When In2O3 (Ia-3) with Br on 1.04% of the O sites (4.8×10²⁰ cm⁻³) (periodic array of neutral dopants, at the undoped r2SCAN lattice, no spin-orbit coupling) is calculated with LAK on r2SCAN geometries (remark: the same calculation in HSE06 missed its lab check), the E_F − E_VBM is 2.741 eV, the energy upshift ΔE of the fundamental absorption edge is 0.832 eV, the electron optical mass is 0.336 m0 and the ħω_p is 1.40 eV.

We ran TASK on r2SCAN geometries on α-Ga2O3 (R-3c) with Ta on 1.56% of the Ga sites (6.5×10²⁰ cm⁻³) (periodic array of neutral dopants, at the undoped r2SCAN lattice, site symmetry 1, no spin-orbit coupling) (remark: the same calculation in HSE06 missed its lab check; another form is close in energy, and other methods may prefer it; the band is ill-defined, so it's taken as rigid; dopant states pin the Fermi level, so the carrier count is an estimate) and found that its E_F − E_VBM is 5.357 eV.

We ran DFT-r2SCAN on InGaZnO₄:Re (R3m, 11.1% substitution on the Zn site, [Re] = 1.4×10²¹ cm⁻³) (crystal with distinct Ga and Zn layers, neutral supercell doping, frozen undoped r2SCAN lattice, site point group 1, scalar-relativistic (no SOC)) (remark: the same calculation in HSE06 missed its lab check; another form is close in energy, and other methods may prefer it) and found that its E_F − E_VBM is 3.199 eV, its energy upshift ΔE of the fundamental absorption edge is 1.447 eV, its electron optical mass is 0.499 m0 and its ħω_p is 1.94 eV.

We ran TASK on r2SCAN geometries on iodine-doped SnO₂ (P42/mnm) with [I_O] = 5.7×10²⁰ cm⁻³ (1.04% of that sublattice) (neutral-dopant supercell, cell held at the pristine r2SCAN lattice, mirror-only site symmetry, spin-orbit coupling omitted) (remark: the same calculation in HSE06 missed its lab check; another form is close in energy, and other methods may prefer it) and found that its E_F − E_VBM is 3.517 eV, its energy upshift ΔE of the fundamental absorption edge is 0.992 eV, its electron optical mass is 0.365 m0 and its ħω_p is 1.47 eV.